Crystal  Space group  Case  Method  Remark  Result
CoCu3Sn6 intermetallic  P2_1/c  (001) facet, 4.6 Å film  r²SCAN+rVV10  -  DOS near EF (about ±0.2 eV) 0.586 states/eV per atom
Zr2Pt2Ga intermetallic  C2/c  (100) facet, 13.3 Å film  r2SCAN meta-GGA  -  DOS near EF (about ±0.2 eV) 0.698 states/eV per atom
As4Ga5N  Imm2  -  r²SCAN+SOC  -  DOS near EF (about ±0.2 eV) 0.012 states/eV per atom
C40 VSi2  P6222  (11-20) surface, 7.5 Å film  HISS  -  DOS near EF (about ±0.2 eV) 0.336 states/eV per atom
ScTi3In3 intermetallic  P6_3/m  (10-11) facet, 7.8 Å film  DFT (PBEsol)  -  DOS near EF (about ±0.2 eV) 1.146 states/eV per atom
RuNi4Al5  C2/m  -  HISS  -  DOS near EF (about ±0.2 eV) 0.296 states/eV per atom
calcium nickel silicide (CaNiSi2)  P6_3/mmc  (11-20) facet, 3.8 Å film  DFT (PBEsol)  -  DOS near EF (about ±0.2 eV) 0.799 states/eV per atom
Al5Se8  F-43m  (001) surface, 10.4 Å film  HSE06 hybrid DFT  -  DOS near EF (about ±0.2 eV) 0.183 states/eV per atom
MnFe3Ni intermetallic  R3m  (11-20) facet, 6.1 Å film  HSE12s  doubtful: the run may have ended in a false, metastable or unconverged electronic or spin state  DOS near EF (about ±0.2 eV) 0.259 states/eV per atom; spin polarization around the Fermi energy -0.21 %
BaMgAuZn  R3m  (11-20) surface, 4.7 Å film  rev-vdW-DF2  -  DOS near EF (about ±0.2 eV) 0.631 states/eV per atom
FeRhAl2  P4/mmm  -  r2SCAN meta-GGA  -  DOS near EF (about ±0.2 eV) 0.609 states/eV per atom; ⟨vF⟩ 3.409 10⁵ m/s; spin polarization around the Fermi energy -65.59 %; maximum spin magnetic moment on a single atom 0.472 μB
yttrium antimonide (Y2Sb)  I4/mmm  (100) facet, 6.6 Å film  HISS+SOC  -  DOS near EF (about ±0.2 eV) 0.845 states/eV per atom
Sc2Pt2Ga  -  (100) film, about 8 Å thick (on the ordered crystal's own axes), with Sn for the outermost Ga  HSE12s+SOC  -  DOS near EF (about ±0.2 eV) 0.419 states/eV per atom
Pd5Ag intermetallic  P4/mmm  -  r²SCAN+SOC  -  DOS near EF (about ±0.2 eV) 1.568 states/eV per atom
RuRh2Pd  R-3m  -  vdW-DF3-opt2  -  DOS near EF (about ±0.2 eV) 1.041 states/eV per atom; ⟨vF⟩ 4.965 10⁵ m/s
GeLaPRu2(100)  I4mm  6.2 Å film  DFT-LDA  -  DOS near EF (about ±0.2 eV) 0.842 states/eV per atom
Pd3Au2In2Sn intermetallic  R3m  (11-20) facet, 11.1 Å film  r2SCAN meta-GGA  doubtful: the cells may differ in a second way, such as a distortion that only some of them made, so their differences needn't come from the stated change  DOS near EF (about ±0.2 eV) 0.339 states/eV per atom
Ca2ScCu9 intermetallic  C2/m  (100) facet, 4.1 Å film  r²SCAN+D3(BJ)-ATM  doubtful  DOS near EF (about ±0.2 eV) 0.565 states/eV per atom
Sc4HfAl2  R-3m  (10-11) surface, 12.3 Å film  r²SCAN+SOC  -  DOS near EF (about ±0.2 eV) 1.031 states/eV per atom
ScAgZnAl intermetallic  F-43m  (110) facet, 9.1 Å film  r²SCAN+SOC  -  DOS near EF (about ±0.2 eV) 0.429 states/eV per atom
iron zirconium germanide (Fe6ZrGe4)  R-3m  (0001) facet, 6.6 Å film  DFT-LDA  not the ground state; doubtful  DOS near EF (about ±0.2 eV) 0.865 states/eV per atom; spin polarization around the Fermi energy -7.71 %
PdNiSn intermetallic  P-62m  -  SG4  -  DOS near EF (about ±0.2 eV) 0.314 states/eV per atom
Cr2Mn intermetallic  -  (0001) slab, about 12 Å thick ({111} on the underlying cubic axes)  MS1  -  DOS near EF (about ±0.2 eV) 0.911 states/eV per atom
AsBaGePd2  I4/mmm  -  v2-sregTM  doubtful  DOS near EF (about ±0.2 eV) 0.375 states/eV per atom